DFT results

PBEsol ΔSCF on r2SCAN+rVV10 geometries run on α-cristobalite SiO2(101) with 4.9 single silanols per nm², C atom (in a molecule with no bond to the surface; bonded to 3 H and C) of intact adsorbed Si(nPr)(OMe)3, coverage 0.61 per nm² (remark: its lab check passed, but had no case like this) finished: BE(C 1s) relative to E_vac of the surface prior to adsorption (single-line experimental calibration) = 291.06 eV
r2SCAN ΔSCF on r2SCAN+rVV10 geometries run on bare Cu(111), C atom (bonded to O and Co; one of 2 alike) of intact adsorbed Co2(CO)8, coverage 1.14 per nm² (remark: its lab check passed, but had no case like this; at best metastable, as a reacted form is lower; a charge-transfer final state, so the main line may lie higher) finished: EB(C 1s) (EF = 0, calibrated to one experimental line) = 286.67 eV
HSE06 ΔSCF on r2SCAN+rVV10 geometries run on H-terminated Si0.5Ge0.5(100)-(2×1) (one H per dimer atom), C atom (in C2H6Ga; bonded to 3 H and Ga; one of 2 alike) of the adsorbed product of the step Si-H* + GaMe3 → Si-GaMe2* + CH4, adsorbed at a surface density of 0.82 × 10¹⁴ per cm² (remark: its lab check passed, but had no case like this; one random arrangement of the alloy; the product may have lower forms) finished: BE(C 1s) relative to E_vac of the surface prior to adsorption (single-line experimental calibration) = 288.56 eV
PBEsol ΔSCF on r2SCAN+rVV10 geometries run on clean TiN(100) surface, C atom (in C10H24N3W; bonded to 3 H and C; one of 6 alike) of the adsorbed product of the step W(NtBu)2(NMe2)2 → W(NtBu)2(NMe2)* + NMe2*, adsorbed at a surface density of 0.86 × 10¹⁴ per cm² (remark: its lab check passed, but had no case like this; the product may have lower forms; the hole is probably overscreened in this small cell) finished: EB(C 1s) (EF = 0, calibrated to one experimental line) = 285.42 eV
r2SCAN ΔSCF on r2SCAN+rVV10 geometries run on bare bixbyite In2O3(111), C atom (bonded to N and 2 C) of intact adsorbed aniline, coverage 0.56 per nm² finished: BE(C 1s) relative to E_vac of the surface prior to adsorption (single-line experimental calibration) = 291.77 eV
RPBE ΔSCF on r2SCAN+rVV10 geometries run on Pt(111), with a quarter layer of O in fcc hollows (2×2), C atom (in C8H10O2Ru; bonded to 3 H and C; one of 2 alike) of the adsorbed product of the step Ru(dmbd)(CO)3 → Ru(dmbd)(CO)2* + CO* (dmbd = 2,3-dimethylbutadiene), coverage 0.94 per nm² (remark: its lab check passed, but had no case like this; the program warned about the relaxation's electronic state; the product may have lower forms) finished: EB(C 1s) (EF = 0, calibrated to one experimental line) = 284.51 eV
r2SCAN ΔSCF on r2SCAN+rVV10 geometries run on bare β-Ga2O3(010), C atom (in C4F5; bonded to 2 F and C, and to Ga of the surface) of reacted hexafluorobutadiene (split into F (on Ga) and C4F5 (on Ga and O)), coverage 0.73 per nm² (remark: its lab check passed, but had no case like this; the surface is metastable, as it has a lower form; other products may be lower) finished: BE(C 1s) relative to E_vac of the surface prior to adsorption (single-line experimental calibration) = 293.87 eV
PBEsol ΔSCF on r2SCAN+rVV10 geometries run on clean AlN(10-10) surface, C atom (bonded to 2 F and C, and to N of the surface) of intact adsorbed hexafluorobutadiene, adsorbed at a surface density of 1.08 × 10¹⁴ per cm² (remark: its lab check passed, but had no case like this; at best metastable, as a reacted form is lower) finished: BE(C 1s) relative to E_vac of the surface prior to adsorption (single-line experimental calibration) = 294.79 eV